DFT results

Mn_4 cluster adsorbed on W(110), lowest-energy flat-lying configuration; r2SCAN+rVV10; shortest intracluster Mn–Mn distance 2.77 Å; minimum distance to surface W atoms 2.56 Å; overall charge state of the cluster from Bader charge analysis 0.91 e; total Hirshfeld spin moment of the cluster 0.0 μB; metal–support adhesion energy of the whole cluster, with the free cluster held in its adsorbed shape (positive if bound) 11.60 eV
Mn_5 cluster adsorbed on Cu(111), lowest-energy flat-lying configuration; r2SCAN+rVV10; shortest intracluster Mn–Mn distance 2.68 Å; minimum distance to surface Cu atoms 2.42 Å; overall charge state of the cluster from Bader charge analysis 1.78 e; total Hirshfeld spin moment of the cluster 4.8 μB; metal–support adhesion energy of the whole cluster, with the free cluster held in its adsorbed shape (positive if bound) 9.95 eV
Mn_2 on single-layer MoS₂, most favorable stacked or standing-up configuration; r2SCAN+rVV10; shortest intracluster Mn–Mn distance 2.44 Å; minimum distance to surface S atoms 2.20 Å; overall charge state of the cluster from Bader charge analysis 0.91 e; total Hirshfeld spin moment of the cluster 1.8 μB; metal–support adhesion energy of the whole cluster, with the free cluster held in its adsorbed shape (positive if bound) 1.68 eV
Mn_6 cluster adsorbed on Ru(0001), lowest-energy flat-lying configuration; r2SCAN+rVV10 (remark: the program warned about an electronic state); shortest intracluster Mn–Mn distance 2.79 Å; minimum distance to surface Ru atoms 2.50 Å; overall charge state of the cluster from Bader charge analysis 2.41 e; total Hirshfeld spin moment of the cluster 8.7 μB; metal–support adhesion energy of the whole cluster, with the free cluster held in its adsorbed shape (positive if bound) 16.61 eV